[r2SCAN+rVV10] monoclinic Zn2(O2)F4 [C2/m]: electron m* (∥ a) = 3.0 mₑ, electron effective mass along the b axis = 6.8 mₑ